We ran r2SCAN on HSE06 geometries on vanadium (V, which isn't a vacancy) on Si's site next to interstitial H in 4H-SiC (P63mc) (4H polytype, charge +1, spin 1/2, on the quasi-cubic site of Si, about C1 symmetry, nucleus: Si with 4 C at 1.85 to 1.95 Å and 1 V at 2.62 Å, 2.62 Å from the atom with the most spin) and found that its net spin on the atom (in its Voronoi cell) is 0.018 electrons.